Simulation summary

crystal; case; method; remark; result
the reaction CHCHCHCC* + O* → CCHCHCC* + OH* on Ir(100); -; harmonic transition-state theory on rev-vdW-DF2; this method missed its lab check on barriers; log10 of the reverse rate coefficient in s⁻¹ per surface site at 300 °C, for unit coverages of the reacting species 10.8
reaction Si2H6* → 2 SiH3* on Ru/Si-terminated CsCl-type RuSi(110) precovered with 6.2 CO per nm²; supercell area of 0.97 nm²; harmonic transition-state theory on optB88-vdW//rev-vdW-DF2; the same calculation in rev-vdW-DF2 missed its lab check on clean surfaces' barriers; "log10 of the reverse rate coefficient in s⁻¹ per surface site at 300 °C, for unit coverages of the reacting species -6.1; log10 of the reactive sticking coefficient at 300 °C, neglecting site blocking by the layer -6.8"
reaction RuCp2* + O* → Ru(Cp)* + cyclo[CH(O)CHCHCHCH]* on Ru(10-15); -; harmonic transition-state theory on optB88-vdW//rev-vdW-DF2; "the same calculation in rev-vdW-DF2 missed its lab check on barriers; an adsorbate's ring lies on the surface, and has nearly left its metal; only an estimate, as no saddle converged"; log10 of the reverse rate coefficient in s⁻¹ per surface site at 300 °C, for unit coverages of the reacting species -8.0
the reaction MoO(acac)2(OH)* → MoO2(acac)2* + H* on Mo(321); acac: acetylacetonate; harmonic transition-state theory on rev-vdW-DF2; "this method missed its lab check on barriers; a lower minimum than the products' lies just after the saddle"; log10 of the reverse rate coefficient in s⁻¹ per surface site at 300 °C, for unit coverages of the reacting species 3.8
HCHO(ads) → HCO(ads) + H(ads) on Rh(111) at a F precoverage of 11.9 nm⁻²; supercell area of 1.01 nm²; harmonic transition-state theory on RPBE//rev-vdW-DF2; "an adsorbed state may be short-lived; the barrier may be too high, as the path starts above the reactants' lowest state; only an estimate, as no saddle converged"; log10 of the reverse rate coefficient in s⁻¹ per surface site at 300 °C, for unit coverages of the reacting species 12.3
the reaction HCl* + O* → OH* + Cl* on Al-terminated θ-CuAl2(001) precovered with 13.7 O per nm²; 1.46 nm² cell; harmonic transition-state theory on rev-vdW-DF2; "this method missed its lab check on clean surfaces' barriers; the surface itself rearranges; the layer rearranges into a lower form than its reference; the layer has a lower arrangement that the search missed; the saddle has no imaginary mode on a rigid slab; the layer rearranges into a higher form than its reference, and a lower one may exist; may include a further rebuilding of the surface; may be too fast, as any rise to the separated fragments isn't counted"; log10 of the reverse rate coefficient in s⁻¹ per surface site at 300 °C, for unit coverages of the reacting species -6.9
AlH(CH3)2* → Al(CH3)2* + H* over Al/Ni-terminated NiAl(110) carrying 2.4 dmap/nm²; 1.64 nm² cell, dmap: 1-dimethylamino-2-propoxide; harmonic transition-state theory on RPBE//rev-vdW-DF2; "the layer rearranges into a higher form than its reference, and a lower one may exist; the layer rearranges into a lower form than its reference; the layer has a lower arrangement that the search missed; only an estimate, as no saddle converged"; log10 of the reverse rate coefficient in s⁻¹ per surface site at 300 °C, for unit coverages of the reacting species 5.0